Be2Ge2PBi2As (P1) by r2SCAN meta-GGA → mean distance from Bi to its 4 nearest neighbours 2.628 Å
BiIn5Sb2SnTe (P1, #1) by r2SCAN meta-GGA → mean distance from Bi to its 4 nearest neighbours 2.915 Å
AsBiHgSn (I212121, #24) by r2SCAN meta-GGA → mean distance from Bi to its 4 nearest neighbours 2.911 Å
Ba2BiSbO5 (P21) by r2SCAN meta-GGA → mean distance from Bi to its 4 nearest neighbours 2.227 Å, mean distance from Sb to its 4 nearest neighbours 2.108 Å
AlBi3Ga4P2 (Cm, #8) by r2SCAN meta-GGA → mean distance from Bi to its 4 nearest neighbours 2.704 Å
Sc2LaBiO6 (Cc) by DFT (PBEsol) → mean distance from Bi to its 4 nearest neighbours 2.299 Å, mean distance from La to its 4 nearest neighbours 2.412 Å